DFT results

formula  space group  method  perceptual lightness L*  colour parameter a*  b* value  C*
Mg2Pd5Cu  Pbam  r2SCAN meta-GGA  80  2  1  2
SrIr$_4$Si$_3$  P4/mmm  r2SCAN meta-GGA  73  -2  -3  4
Ti$_2$NbC$_3$  Pnma  r2SCAN meta-GGA  70  -2  -5  5
CaAg$_4$In$_6$  I$\bar{4}$2m  r2SCAN meta-GGA  88  0.00  1  1
WMnCoIr  Pmmm  r2SCAN meta-GGA  83  -1  1  1
Nb$_{12}$Sn$_3$Sb  Pmmm  r2SCAN meta-GGA  79  1  1  2
Sr$_2$PdSi  Amm2  r2SCAN meta-GGA  73  4  4  5
Cs$_2$KTe$_3$  Cmcm  r²SCAN+rVV10  61  12  23  26
Li$_2$PdAuCd$_4$  P4/mmm  r2SCAN meta-GGA  89  1  28  28
ThSi2  I41/amd  r2SCAN meta-GGA  83  4  7  8
Y$_5$GeSe$_4$  I4/m  r2SCAN meta-GGA  56  -7  -5  9
LaScSn$_6$  P4/mmm  r2SCAN meta-GGA  88  -1  3  3
WRu$_3$  I4/mmm  r2SCAN meta-GGA  86  0.00  6  6
Pd8GeTe2  C2/m  r2SCAN meta-GGA  78  -1  8  8
Sc4IrPd2Sn  R-3m  r2SCAN meta-GGA  70  7  6  9
ScRhCuGa  F$\bar{4}$3m  r2SCAN meta-GGA  70  8  1  9
Ti4C2SbSe  P-6m2  r2SCAN meta-GGA  76  2  14  14
Nb$_2$Ni$_3$Ga  Fmmm  r2SCAN meta-GGA  82  -1  0.00  1
YSc$_2$ZnO  P4/mmm  r2SCAN meta-GGA  79  1  2  2
Sc$_5$PdAl$_4$  P4/mmm  r2SCAN meta-GGA  81  0.00  4  4
La$_6$Sb$_2$As$_3$Se  C2/m  r²SCAN+rVV10  63  1  -3  3
CaLaMg$_2$  P4/mmm  r2SCAN meta-GGA  80  3  -1  3
HoPdBi  F-43m  r2SCAN meta-GGA  74  -1  1  1
MgSnP  C2/m  r²SCAN+rVV10  63  6  -4  7
Fr$_2$CuO$_2$  I4/mmm  r²SCAN+rVV10  56  7  43  44
MnFe  Pmma  r2SCAN meta-GGA  79  1  1  2
MgZnGa$_4$  Pmmm  r2SCAN meta-GGA  95  0.00  -1  1
CaLaNi2Ge4  Amm2  r2SCAN meta-GGA  72  0.00  4  4
La$_3$PdN  Pnma  r2SCAN meta-GGA  73  -1  13  14
Ta$_3$WMn$_2$  P4/mmm  r2SCAN meta-GGA  80  0.00  0.00  1
Ni$_2$In$_9$  P2/m  r2SCAN meta-GGA  89  0.00  0.00  0.00
TaCoRhCu  Pmmm  r2SCAN meta-GGA  82  1  0.00  1